Relaxed structures from a DFT study of interstitial Cu at the perfect basal screw dislocation in GaN (P63mc)

They can include metastable forms and reference structures, such as a clean host or a free molecule. Learned potentials proposed many of the starting structures, and made any amorphous part.

The defect in the dipole's cell (CuGa288N288, charge -1), relaxed in r2SCAN:
577
Lattice="16.6421 -15.5336 1.5917 16.5744 15.5336 -1.592 0 0 12.7345" pbc="T T T"
N 23.264 7.463 -0.735
Ga 10.372 8.062 -0.589
Ga 21.429 8.104 -0.556
N 21.404 4.916 -0.487
N 12.214 7.433 -0.454
N 21.436 10.055 -0.51
Ga 12.216 5.488 -0.417
Ga 17.726 5.516 -0.372
N 17.734 7.465 -0.431
Ga 15.894 8.093 -0.4
N 15.904 10.041 -0.377
Ga 12.22 10.661 -0.434
Ga 17.739 10.686 -0.391
N 15.891 4.865 -0.342
N 17.744 12.635 -0.304
Ga 15.906 13.269 -0.254
N 12.197 2.255 -0.207
N 17.702 2.278 -0.227
Ga 15.874 2.916 -0.198
Ga 17.707 0.325 0.004
Ga 23.006 0.466 -0.025
N 15.887 -0.322 0.075
Ga 12.231 0.31 0.151
N 3.869 2.276 0.226
Ga 29.753 2.917 0.239
Ga 15.919 -2.272 0.26
N 12.242 -2.921 0.364
Ga 21.444 -2.275 0.364
N 10.424 -0.329 0.359
N 26.002 2.254 0.407
Ga 10.411 -2.272 0.513
N 10.404 -5.494 0.634
Ga 7.608 2.9 0.572
N 7.611 4.846 0.631
Ga 26.049 5.503 0.605
Ga 23.309 -4.841 0.727
N 23.282 -2.891 0.784
Ga 24.183 2.935 0.835
Ga 24.2 8.086 0.844
Ga 6.702 -4.846 0.917
N 24.215 4.894 0.874
N 27.033 -5.533 1.011
N 6.692 -2.891 0.954
Ga 9.441 5.479 0.98
N 9.433 7.426 0.988
N 20.494 7.485 1.049
Ga 20.484 5.54 1.112
Ga 13.135 8.08 1.146
Ga 20.506 10.684 1.102
Ga 4.859 -2.27 1.176
Ga 27.049 -2.279 1.194
N 9.391 2.24 1.237
N 20.452 2.294 1.235
N 13.141 4.85 1.194
N 18.648 4.884 1.219
Ga 14.973 5.501 1.242
N 14.976 7.45 1.191
Ga 18.656 8.106 1.154
N 13.147 10.025 1.16
N 18.664 10.054 1.189
Ga 14.979 10.677 1.22
N 28.887 -2.929 1.282
Ga 6.648 0.35 1.322
Ga 18.629 2.93 1.338
N 14.99 12.624 1.324
Ga 18.665 13.271 1.295
N 4.846 -0.319 1.404
N 27.134 -0.334 1.42
N 14.956 2.267 1.411
Ga 13.125 2.905 1.373
N 32.564 -0.317 1.519
Ga 1.167 0.332 1.515
Ga 20.434 0.325 1.499
Ga 28.915 0.323 1.513
N 18.612 -0.317 1.614
Ga 14.98 0.318 1.657
N 15.019 -13.257 1.762
Ga 18.688 -12.609 1.776
N 13.16 -0.328 1.755
N 28.826 2.275 1.825
N 18.701 -10.66 1.927
Ga 15.016 -10.029 1.934
N 15.001 -2.913 1.872
Ga 13.166 -2.276 1.928
Ga 18.685 -2.264 1.859
Ga 9.443 0.312 1.944
Ga 4.799 2.928 1.856
N 13.182 -10.668 1.999
Ga 20.537 -10.019 2.013
N 15.009 -8.08 1.992
Ga 18.696 -7.437 2.01
N 18.696 -5.49 1.985
Ga 15.008 -4.861 1.975
N 20.519 -2.903 1.981
N 6.592 2.239 2.039
Ga 26.978 2.917 1.97
N 20.534 -8.075 2.108
Ga 13.167 -7.45 2.055
N 13.17 -5.501 2.059
Ga 20.538 -4.847 2.067
N 9.462 -2.906 2.146
N 9.467 -8.075 2.216
Ga 9.472 -4.857 2.239
N 26.989 4.866 2.167
Ga 6.664 5.488 2.214
Ga 24.239 -7.451 2.342
N 24.253 -5.5 2.342
Ga 23.03 0.559 2.29
Ga 24.31 -2.332 2.409
N 7.634 -5.489 2.485
Ga 7.642 -2.257 2.535
N 23.222 2.479 2.547
Ga 23.277 5.484 2.503
N 23.269 7.451 2.455
Ga 26.11 -4.897 2.597
N 24.595 -0.456 2.553
N 10.384 4.84 2.608
Ga 10.373 8.056 2.597
Ga 21.434 8.099 2.629
N 26.137 -2.974 2.742
N 21.406 4.927 2.7
N 12.215 7.432 2.73
N 21.438 10.052 2.674
N 3.927 -2.898 2.767
N 7.691 -0.315 2.757
Ga 10.372 2.898 2.826
Ga 21.381 2.984 2.784
N 15.894 4.866 2.843
Ga 12.217 5.487 2.766
Ga 17.728 5.515 2.81
N 17.735 7.465 2.753
Ga 15.895 8.093 2.783
N 15.904 10.041 2.806
Ga 12.22 10.661 2.751
Ga 17.739 10.686 2.792
Ga 29.791 -2.272 2.903
N 17.744 12.635 2.88
Ga 15.906 13.268 2.93
Ga 3.911 0.342 3.046
N 12.197 2.255 2.975
N 17.708 2.281 2.957
Ga 15.878 2.916 2.985
N 2.093 -0.314 3.078
N 21.392 -0.301 3.137
N 29.82 -0.322 3.104
Ga 26.262 0.333 3.057
Ga 31.635 0.325 3.13
Ga 17.724 0.331 3.193
N 17.769 -13.256 3.347
N 15.901 -0.32 3.262
Ga 12.232 0.311 3.334
Ga 15.936 -12.615 3.365
Ga 15.925 -2.27 3.444
N 3.868 2.276 3.409
Ga 29.75 2.913 3.423
N 15.941 -10.665 3.514
Ga 17.776 -10.022 3.523
N 12.242 -2.921 3.547
N 17.761 -2.903 3.465
N 10.425 -0.329 3.542
N 21.465 -10.658 3.606
Ga 12.249 -10.035 3.61
N 17.773 -8.074 3.596
Ga 15.932 -7.442 3.582
N 15.933 -5.493 3.57
Ga 17.772 -4.851 3.564
Ga 21.493 -2.235 3.559
N 26.059 2.266 3.587
N 12.241 -8.082 3.655
Ga 21.465 -7.443 3.715
N 21.47 -5.497 3.683
Ga 12.244 -4.868 3.655
Ga 10.411 -2.273 3.696
Ga 10.4 -7.447 3.796
N 10.404 -5.495 3.818
Ga 7.607 2.9 3.755
N 7.61 4.846 3.814
Ga 26.057 5.496 3.799
N 23.303 -8.095 3.91
Ga 23.31 -4.864 3.921
N 23.305 -2.918 3.992
Ga 24.204 8.087 4.027
Ga 6.702 -4.846 4.101
N 6.692 -2.891 4.137
Ga 24.232 2.9 4.065
N 24.228 4.873 4.091
N 27.034 -5.539 4.2
Ga 9.441 5.476 4.164
N 9.434 7.422 4.174
N 20.494 7.487 4.236
Cu 24.251 -0.341 4.319
Ga 20.485 5.544 4.296
Ga 13.135 8.078 4.329
Ga 18.655 8.107 4.338
N 13.148 10.024 4.344
Ga 20.506 10.684 4.284
Ga 4.858 -2.27 4.359
Ga 27.039 -2.282 4.392
N 9.39 2.24 4.419
N 20.46 2.306 4.422
N 13.141 4.85 4.377
N 18.651 4.886 4.405
Ga 14.974 5.501 4.425
N 14.976 7.449 4.374
N 18.665 10.054 4.372
Ga 14.98 10.675 4.404
N 28.88 -2.928 4.471
Ga 6.646 0.35 4.505
Ga 18.628 2.934 4.521
N 14.994 12.622 4.507
Ga 18.665 13.27 4.479
N 4.844 -0.32 4.587
N 14.957 2.268 4.593
Ga 13.125 2.905 4.556
N 27.118 -0.337 4.681
N 32.562 -0.317 4.7
Ga 1.166 0.331 4.697
Ga 28.911 0.314 4.737
Ga 20.472 0.355 4.68
N 18.654 -0.308 4.8
Ga 14.982 0.319 4.838
N 15.016 -13.258 4.945
N 13.162 -0.328 4.938
Ga 18.687 -12.61 4.958
Ga 18.697 -2.26 5.041
N 28.84 2.269 5.019
Ga 4.798 2.926 5.039
N 18.7 -10.661 5.109
Ga 15.015 -10.031 5.117
N 15.001 -2.913 5.053
Ga 13.166 -2.277 5.11
Ga 9.441 0.312 5.126
N 13.18 -10.67 5.182
Ga 20.535 -10.022 5.196
N 15.01 -8.08 5.175
Ga 13.168 -7.45 5.239
Ga 18.697 -7.436 5.193
N 13.171 -5.501 5.242
N 18.699 -5.487 5.167
Ga 15.008 -4.861 5.158
Ga 20.541 -4.845 5.248
N 20.533 -2.891 5.161
N 6.592 2.239 5.222
Ga 27 2.898 5.176
N 20.533 -8.078 5.29
N 9.461 -2.907 5.33
N 9.47 -8.081 5.402
Ga 9.472 -4.857 5.423
N 26.997 4.853 5.359
Ga 6.662 5.485 5.398
Ga 24.239 -7.46 5.53
N 24.252 -5.509 5.538
N 23.267 7.459 5.639
N 7.635 -5.489 5.669
Ga 24.299 -2.405 5.722
Ga 7.641 -2.257 5.718
N 23.187 2.353 5.747
Ga 23.279 5.503 5.685
Ga 26.112 -4.912 5.788
N 10.384 4.838 5.792
Ga 10.373 8.054 5.785
Ga 21.432 8.103 5.814
N 26.137 -2.983 5.944
N 7.689 -0.315 5.94
N 21.415 4.922 5.885
Ga 12.217 5.487 5.949
N 12.216 7.431 5.913
N 17.734 7.465 5.936
N 21.438 10.054 5.858
Ga 12.222 10.656 5.938
N 3.927 -2.898 5.95
Ga 10.371 2.897 6.009
Ga 21.36 2.991 5.973
N 15.893 4.866 6.026
Ga 17.727 5.517 5.993
Ga 15.894 8.093 5.967
N 15.905 10.04 5.99
Ga 17.74 10.686 5.976
Ga 29.796 -2.276 6.091
N 24.492 -0.51 6.106
N 17.707 2.281 6.138
N 17.746 12.634 6.064
Ga 15.907 13.267 6.114
Ga 3.911 0.341 6.229
Ga 23.011 0.524 6.219
N 12.196 2.254 6.157
Ga 15.876 2.916 6.167
N 2.092 -0.314 6.261
N 29.84 -0.33 6.301
Ga 31.646 0.325 6.318
N 15.906 -0.32 6.441
N 21.351 -0.318 6.375
Ga 17.729 0.331 6.369
Ga 26.177 0.303 6.379
N 17.769 -13.257 6.529
Ga 15.935 -12.616 6.548
Ga 12.228 0.31 6.514
N 17.761 -2.902 6.642
Ga 15.924 -2.27 6.625
N 3.867 2.275 6.592
Ga 29.759 2.913 6.615
N 15.941 -10.666 6.697
Ga 17.776 -10.023 6.705
Ga 17.772 -4.852 6.746
N 12.24 -2.923 6.728
N 10.422 -0.329 6.724
N 21.463 -10.66 6.79
Ga 12.253 -10.038 6.797
N 12.241 -8.084 6.839
N 17.773 -8.075 6.778
Ga 15.932 -7.443 6.765
N 15.933 -5.494 6.752
Ga 12.243 -4.869 6.838
Ga 21.471 -2.282 6.768
N 26.035 2.257 6.782
Ga 21.46 -7.45 6.899
N 21.459 -5.504 6.868
Ga 10.41 -2.272 6.879
Ga 7.607 2.898 6.939
Ga 10.4 -7.449 6.981
N 10.404 -5.497 7.002
N 7.611 4.844 6.998
Ga 26.058 5.49 6.982
N 23.3 -8.099 7.096
Ga 23.3 -4.895 7.126
N 23.261 -2.96 7.217
Ga 24.204 8.093 7.211
Ga 6.703 -4.845 7.284
N 6.692 -2.891 7.321
Ga 24.23 2.913 7.266
N 24.216 4.863 7.264
Ga 9.442 5.473 7.349
N 27.035 -5.542 7.39
N 9.436 7.418 7.359
N 20.494 7.483 7.419
Ga 4.858 -2.27 7.542
Ga 20.485 5.54 7.484
Ga 13.135 8.078 7.514
Ga 18.655 8.106 7.522
N 13.149 10.022 7.531
Ga 20.506 10.686 7.468
Ga 27.054 -2.285 7.594
N 9.39 2.239 7.603
N 20.447 2.299 7.608
N 13.139 4.85 7.561
N 18.65 4.886 7.588
Ga 14.971 5.502 7.608
N 14.976 7.449 7.558
N 18.666 10.053 7.556
Ga 14.98 10.674 7.588
N 28.889 -2.937 7.657
Ga 6.647 0.349 7.689
Ga 13.122 2.905 7.738
Ga 18.617 2.936 7.708
N 14.996 12.621 7.692
Ga 18.667 13.271 7.663
N 4.845 -0.32 7.77
N 14.952 2.267 7.773
N 27.149 -0.355 7.88
N 32.568 -0.318 7.888
Ga 1.17 0.331 7.883
Ga 28.919 0.314 7.923
Ga 20.427 0.357 7.927
N 18.631 -0.315 7.989
Ga 14.973 0.318 8.014
N 15.023 -13.259 8.131
Ga 18.686 -12.611 8.141
N 13.155 -0.329 8.117
N 14.998 -2.915 8.232
Ga 18.677 -2.269 8.23
N 28.837 2.269 8.201
Ga 4.798 2.926 8.223
N 18.699 -10.662 8.292
Ga 15.018 -10.031 8.301
Ga 15.006 -4.863 8.34
Ga 13.163 -2.277 8.292
Ga 9.442 0.312 8.309
N 13.185 -10.67 8.368
Ga 20.535 -10.024 8.381
N 15.01 -8.081 8.358
Ga 13.168 -7.452 8.423
Ga 18.695 -7.44 8.378
N 13.169 -5.502 8.425
N 18.692 -5.492 8.352
Ga 20.533 -4.854 8.438
N 20.509 -2.899 8.354
N 6.592 2.238 8.406
Ga 26.992 2.891 8.375
N 20.531 -8.081 8.476
N 9.462 -2.906 8.513
N 26.994 4.85 8.541
N 9.466 -8.087 8.586
Ga 9.473 -4.856 8.606
Ga 6.663 5.482 8.583
Ga 24.241 -7.466 8.718
N 24.255 -5.523 8.725
Ga 24.295 -2.29 8.832
N 23.266 7.461 8.818
N 7.636 -5.486 8.852
Ga 7.641 -2.257 8.902
N 24.516 -0.443 8.883
N 23.179 2.312 8.902
Ga 23.271 5.507 8.866
Ga 26.101 -4.897 8.972
N 10.384 4.837 8.977
Ga 10.371 8.061 8.968
Ga 21.43 8.105 8.997
N 21.437 10.055 9.042
N 26.119 -2.975 9.123
N 3.928 -2.897 9.134
N 7.69 -0.315 9.123
N 21.414 4.909 9.067
Ga 12.216 5.488 9.134
N 12.213 7.433 9.098
N 17.733 7.465 9.119
Ga 12.218 10.659 9.12
Ga 10.371 2.897 9.194
Ga 21.366 2.971 9.163
N 15.89 4.867 9.209
Ga 17.723 5.517 9.177
Ga 15.893 8.093 9.15
N 15.906 10.04 9.174
Ga 17.74 10.685 9.159
N 17.748 12.633 9.247
Ga 29.798 -2.275 9.276
N 12.197 2.254 9.342
N 17.694 2.281 9.318
Ga 15.867 2.918 9.35
Ga 15.91 13.268 9.297
N 2.096 -0.314 9.446
Ga 3.913 0.341 9.414
Ga 23.089 0.455 9.424
N 21.371 -0.317 9.544
N 29.843 -0.33 9.487
Ga 17.689 0.331 9.55
Ga 26.107 0.276 9.522
Ga 31.647 0.325 9.503
N 15.877 -0.324 9.618
N 17.772 -13.256 9.715
Ga 15.938 -12.616 9.735
Ga 12.23 0.31 9.699
N 17.746 -2.912 9.825
Ga 15.914 -2.273 9.809
N 3.869 2.275 9.777
Ga 29.755 2.912 9.799
N 15.942 -10.666 9.882
Ga 17.776 -10.025 9.889
Ga 15.93 -7.445 9.95
N 15.927 -5.497 9.936
Ga 17.765 -4.859 9.931
N 12.241 -2.922 9.913
N 10.423 -0.329 9.908
N 21.464 -10.66 9.974
Ga 12.252 -10.04 9.98
N 12.24 -8.086 10.022
N 17.77 -8.078 9.962
N 21.47 -5.506 10.045
Ga 12.243 -4.869 10.021
Ga 21.47 -2.28 9.95
N 26.018 2.253 9.96
Ga 21.467 -7.45 10.081
Ga 10.411 -2.272 10.063
Ga 7.608 2.898 10.124
Ga 10.4 -7.45 10.164
N 10.404 -5.497 10.185
N 7.611 4.843 10.183
Ga 26.054 5.493 10.163
N 23.301 -8.104 10.282
Ga 23.308 -4.857 10.291
N 23.276 -2.92 10.353
Ga 24.207 2.918 10.432
N 24.215 4.877 10.43
Ga 24.203 8.092 10.394
Ga 6.703 -4.844 10.468
N 6.692 -2.89 10.505
Ga 9.441 5.476 10.532
N 9.432 7.422 10.541
N 27.03 -5.534 10.573
N 20.493 7.482 10.599
Ga 4.859 -2.269 10.726
N 13.139 4.85 10.745
Ga 20.48 5.538 10.665
N 14.976 7.45 10.742
Ga 13.135 8.079 10.697
Ga 18.654 8.105 10.705
N 13.149 10.024 10.712
N 18.665 10.053 10.74
Ga 20.505 10.686 10.653
N 28.882 -2.933 10.838
Ga 27.041 -2.28 10.762
N 9.391 2.239 10.788
N 20.429 2.289 10.78
N 18.644 4.884 10.769
Ga 14.971 5.502 10.793
Ga 14.981 10.675 10.771
Ga 18.666 13.271 10.847
Ga 6.648 0.349 10.873
Ga 13.123 2.905 10.924
Ga 18.611 2.933 10.888
N 14.996 12.622 10.873
N 4.846 -0.319 10.955
N 27.121 -0.349 11.033
N 14.954 2.267 10.96
N 18.581 -0.323 11.145
N 32.573 -0.318 11.07
Ga 1.173 0.332 11.066
Ga 20.387 0.339 11.07
Ga 28.895 0.314 11.093
Ga 14.973 0.318 11.204
N 15.021 -13.258 11.316
Ga 18.689 -12.609 11.326
N 13.155 -0.329 11.304
N 14.997 -2.915 11.421
Ga 18.675 -2.271 11.406
N 28.826 2.27 11.383
Ga 4.799 2.927 11.407
N 18.701 -10.66 11.477
Ga 15.016 -10.031 11.486
N 15.009 -8.081 11.543
N 18.686 -5.501 11.535
Ga 15.006 -4.863 11.526
N 20.497 -2.938 11.513
Ga 13.163 -2.277 11.478
Ga 9.443 0.312 11.494
Ga 26.975 2.888 11.548
N 13.183 -10.671 11.552
Ga 20.537 -10.02 11.565
Ga 13.167 -7.452 11.607
Ga 18.693 -7.444 11.561
N 13.168 -5.502 11.609
Ga 20.53 -4.871 11.612
N 6.592 2.238 11.59
N 20.533 -8.076 11.66
N 9.463 -2.905 11.697
N 26.989 4.85 11.723
N 9.467 -8.083 11.769
Ga 9.473 -4.856 11.789
Ga 6.664 5.487 11.765
Ga 24.239 -7.454 11.897
N 24.251 -5.507 11.898
N 24.44 -0.379 11.913
N 7.636 -5.486 12.035
Ga 24.28 -2.238 11.967
N 23.174 2.364 12.025
Ga 23.264 5.505 12.04
Ga 7.642 -2.257 12.086
Ga 26.095 -4.879 12.151
N 10.384 4.839 12.16
N 26.105 -2.952 12.303
N 3.927 -2.897 12.318
N 7.691 -0.315 12.308
Ga 21.37 2.968 12.323
Ga 10.372 2.898 12.378
Ga 29.799 -2.274 12.451
N 21.227 -0.386 12.62
N 2.095 -0.314 12.631
Ga 3.913 0.342 12.598
Ga 26.052 0.279 12.638
N 29.845 -0.327 12.65
Ga 31.648 0.327 12.678
N 17.772 -13.255 12.898
Ga 15.939 -12.614 12.917
N 17.754 -2.908 13.013
N 15.942 -10.665 13.066
Ga 17.776 -10.024 13.074
N 17.771 -8.078 13.149
Ga 15.931 -7.444 13.134
N 15.93 -5.495 13.121
Ga 17.77 -4.855 13.115
N 21.465 -10.659 13.158
Ga 12.247 -10.039 13.162
N 12.239 -8.085 13.206
N 21.47 -5.494 13.233
Ga 12.244 -4.868 13.206
Ga 10.4 -7.446 13.346
Ga 21.468 -7.44 13.267
N 23.302 -8.098 13.462
